Simulation summary

## Ni3Ag2PtCu9 (Cm)
DFT (r2SCAN) results
net magnetic moment: 0.10 μB per atom

## UPt2In (I4/mmm), +3% biaxial strain parallel to (001), zero out-of-plane strain
DFT (r2SCAN) results
net magnetic moment: 0.00 μB per atom

## TGG (Tb3Ga5O12)
hybrid DFT (HSE06) results
net magnetic moment: 0.90 μB per atom

## Co3PtCu (R3m), external pressure of 7.5 GPa
DFT (PBEsol) results
net magnetic moment: 1.05 μB per atom

## Mn2Pd3Al (P4mm), FM spin arrangement
MS-PBEl results
net magnetic moment: 1.38 μB per atom

## MnFe6 (C2/m), +1% [010] uniaxial strain
DFT (PBEsol) results
remark: not the ground state; doubtful
net magnetic moment: 0.13 μB per atom

## Hf2MnCo3 (P6_3/mmc)
TM results
remark: not the ground state; doubtful: the result may owe much to the strain of another method's geometry
net magnetic moment: 0.63 μB per atom

## HoSe (I4/mmm)
WC results
net magnetic moment: 0.00 μB per atom

## HfVS4 (P-3m1)
HSE06+D3(BJ) results
net magnetic moment: 0.17 μB per atom

## LaCeNi2Bi2 (P-4m2)
DFT (PBEsol) results
net magnetic moment: 0.14 μB per atom

## Mn4SnSe8 (R-3m), FM spin arrangement
DFT (r2SCAN) results
net magnetic moment: 1.08 μB per atom

## U3ReO12 (Im-3m), biaxially strained by +2.25% in the (110) plane
DFT (r2SCAN) results
net magnetic moment: 0.06 μB per atom

## FeCl2F6 (R-3)
DFT (LDA) results
net magnetic moment: 0.22 μB per atom

## Rh5Co7 (P3m1)
PBEsol+SOC results
net magnetic moment: 1.18 μB per atom

## Fe5Pt4Pd (Pmmm), at 8 GPa
r2SCAN-L results
net magnetic moment: 1.61 μB per atom

## Fe3Ir3Co8 (Cmmm), -1.5% [010] uniaxial strain
DFT (r2SCAN) results
net magnetic moment: 1.85 μB per atom

## V6NiBi2 (P-62m), using the Ti6NiBi2 cell parameters
BEEF-vdW results
net magnetic moment: 0.00 μB per atom

## UPtSn (F-43m)
DFT (LDA) results
net magnetic moment: 0.67 μB per atom

## MgCrF6 (R-3)
OFR2 results
net magnetic moment: 0.25 μB per atom

## PbVO3 (P21/m), spins alternating (010) planes
PBEsol+SOC results
net magnetic moment: 0.00 μB per atom

## Ag2CrGaO4 (C2/m)
DFT (PBEsol) results
net magnetic moment: 0.00 μB per atom

## OsCuC5N6O (I4mm)
LAK results
net magnetic moment: 0.07 μB per atom

## Bi2FeAlO6 (P4/mmm)
r2SCAN+rVV10 results
net magnetic moment: 0.50 μB per atom

## Y2CoCuO6 (R-3)
v2-sregTM results
net magnetic moment: 0.04 μB per atom